{"formula": "a 2-atom Sb cluster on α-cristobalite SiO2(101) with 2.4 OSiMe3 and 2.4 OH per nm²", "case": "lowest form found, unreacted with the surface", "xc": "r2SCAN+rVV10", "remark": "this method missed its lab check; an atom lies within the surface; may include a change of the surface itself; includes the cost of raising sunken adatoms to the surface", "Eb = [n E_adatom/slab − E_cluster/slab − (n − 1) E_slab]/n [eV]": 1.34, "detachment energy of one atom to an isolated adatom [eV]": 2.68}
{"formula": "Mn_6 cluster on 1L-MoSe₂", "case": "lowest-energy geometry found, no chemical reaction with the support", "xc": "r2SCAN+rVV10", "remark": "this method missed its lab check; its magnetic state differs between methods", "Eb = [n E_adatom/slab − E_cluster/slab − (n − 1) E_slab]/n [eV]": 0.89, "per-atom atomization energy of the supported cluster, to free atoms and the bare surface [eV]": 1.77}
{"formula": "Ti_2/(2×1)-O/Mo(110) (θ_O = 0.5 ML, O at 3-fold hollow sites)", "case": "minimum-energy geometry found, adsorbate–surface reaction allowed", "xc": "GGA-PBEsol", "remark": "the same calculation in r2SCAN+rVV10 missed its lab check; it reacts with the surface, and a lower structure may well be missing", "Eb = [n E_adatom/slab − E_cluster/slab − (n − 1) E_slab]/n [eV]": 0.81, "excess energy per atom relative to the bulk metal [eV]": -0.89, "per-atom atomization energy of the supported cluster, to free atoms and the bare surface [eV]": 6.71}